[r2SCAN] Cs4Au7Sn2 (#166): 5p orbital population per Cs atom (occupied states) = 6.0, occupied Cs 5p band centre relative to E_F = -10.24 eV, 5d orbital population per Au atom (occupied states) = 9.8, occupied Au 5d band centre relative to E_F = -4.50 eV, 5s orbital population per Sn atom (occupied states) = 1.6, occupied Sn 5s band centre relative to E_F = -7.76 eV
[r2SCAN] RbMnAtO6 (#149): 4p orbital population per Rb atom (occupied states) = 6.0, mean energy of the filled rubidium 4p states measured from the valence band edge = -7.94 eV, 3d orbital population per Mn atom (occupied states) = 4.8, mean energy of the filled manganese 3d states measured from the valence band edge = -2.73 eV, 6p orbital population per At atom (occupied states) = 1.6, mean energy of the filled astatine 6p states measured from the valence band edge = -5.45 eV